Computed values

| Crystal | Space group | Case | Functional | Remark | Result |
|---|---|---|---|---|---|
| MgH2Se2O8 | P21/c | (001) surface, ending in half a plane of Mg over O | r2SCAN | - | outer atoms move out from slab middle (Mg) -1.23 Å |
| BaAgBi₀.₇₃₃P₀.₂₆₇ | P6₃/mmc | substitutionally disordered alloy | r²SCAN+rVV10 | - | volume 30.9 Å³/atom |
| MoCo₃Al₂ | P4/mmm | (001) surface plane, top layer half a plane of Al, then Co | r2SCAN | - | mean surface energy 2.92 J/m²; mean tensile surface stress averaged over directions 1.8 N/m |
| BeS | P6₃mc | (112̄0) surface plane, top layer BeS, then BeS, from the bulk band edges | r2SCAN | - | ionization energy 6.71 eV |
| MgS | R3m | F on S's site, site 3a at 0 0 0.53 | r²SCAN with HSE06 band edges | - | transition level above valence band (+1/0) 3.70 eV; transition level below conduction band (+1/0) 0.83 eV; transition level above valence band (0/-1) 3.98 eV; transition level below conduction band (0/-1) 0.55 eV |
| Ca₄PdO₆ | R3̄c | (112̄0) surface plane, top layer Ca₂O₂, then Ca | r2SCAN | - | surface energy 1.00 J/m2 |
| Os2Al3 | I4/mmm | (101) surface, ending in half a plane of Al over Al and Os | r2SCAN | - | surface energy 2.70 J/m2 |
| o-HfO₂ | Pca2₁ | Ti dopant on a Hf site neighboring an Y dopant on a Hf site (Ti_Hf–Y_Hf) | PBE0 | the host may rearrange around Ti_Hf–Y_Hf(+1) | binding energy (positive if they attract) (Ti_Hf(+1) + Y_Hf(0) → Ti_Hf–Y_Hf(+1)) 0.39 eV |
| RhV₃Te₈ | C2/m | - | r²SCAN+rVV10 | - | shortest contact between layers 3.87 Å |
| Bi-I | - | isolated Ga impurity | r²SCAN+rVV10 | it replaces Bi | heat of solution from its element 0.65 eV; heat of solution at saturation 0.65 eV; change of volume -15.8 Å³ per solute atom |
| tapiolite FeTa₂O₆ | - | (001) surface plane, top layer half a plane of FeO₂, then Ta | r²SCAN+U | - | surface energy 1.31 J/m2 |
| Si | - | substitutional Au neighboring substitutional B (Au_Si–B_Si) | HSE06 | another spin is within 0.1 eV | net spin moment (charge 0) 2 μB; net spin moment (charge -1) 3 μB; net spin moment (charge -2) 2 μB |
| Na₄CdP₂ | R3̄m | (101̄1) surface plane, top layer Na, then Na and P | r²SCAN+rVV10 | - | tensile surface stress averaged over directions 0.6 N/m |
| Mg₃Nb₂O₈ | C2/m | (111) surface plane, top layer half a plane of O, then half a plane of O and Mg, from the bulk band edges | HSE06 | - | electron affinity 3.33 eV |
| ordered Ga₀.₈₇₅Al₀.₁₂₅P | F4̄3m | missing P atom (V_P), Wyckoff position 16e at (0.88, 0.88, 0.88) | HSE06 | further charges may be stable | transition level above valence band (-1/-3) 1.83 eV; transition level below conduction band (-1/-3) 0.44 eV |
| Nb₅Se₂ | I4/mmm | (001) surface plane, top layer Se, then Nb | r²SCAN+rVV10 | - | outer atoms move out from slab middle (Se) 0.01 Å |
| Sr₂GaNbO₆ | I4/m | (001) surface plane, top layer GaNbO₄, then Sr₂O₂, from the bulk band edges | r2SCAN | - | electron affinity 2.56 eV |
| 4H-SiC | - | diffusion of C-site O via C vacancies, charge state 0 | HSE06 | this method missed its lab check | migration barrier (within the (0 0 1) plane) 3.23 eV |
| CaCu2S2 | P-3m1 | (0001) surface, ending in Cu over S, from the bulk band edges | r2SCAN | - | ionization energy 4.70 eV |
| BeGeN₂ | Pna2₁ | missing N atom (V_N), crystallographic site 4a located at 0.07, 0.12, 0.37 | HSE06 | further charges may be stable | transition level above valence band (+1/0) 3.17 eV; transition level below conduction band (+1/0) 1.85 eV; transition level above valence band (0/-1) 3.78 eV; transition level below conduction band (0/-1) 1.24 eV |
| β-Si3N4 | P63/m | Mg on Si's site next to Mg on Si's site | HSE06 | the host may rearrange around Mg_Si–Mg_Si(0) | binding energy (positive if they attract) (between neutral defects) 1.82 eV |
| Li₂La₂Ti₃O₁₀ | I4/mmm | (001) surface plane, top layer half a plane of Li, then O | r2SCAN | - | outer atoms move out from slab middle (Li) -0.50 Å |
| brownmillerite Ca₂Al₂O₅ | - | Li dopant on a Ca site (Li_Ca) | r²SCAN with HSE06 band edges | further charges may be stable | transition level above valence band (0/-1) 1.09 eV; transition level below conduction band (0/-1) 4.21 eV |
| Ca2Nb2O7 | P21 | (100) surface, ending in O over Nb, O and NbO, from the bulk band edges | HSE06 | - | ionization energy 7.35 eV |